First-principles data

GaN(11-20) (space group R-3m), 7.9 Å thin film
functional: PBE+D3(BJ)
vacuum work function: 4.47 eV
experiment: GaN (P63mc): work function = 4.1 eV

1T-TiSe2, 2D sheet, 5-layer
functional: r2SCAN+D3(BJ)-ATM
vacuum work function: 5.51 eV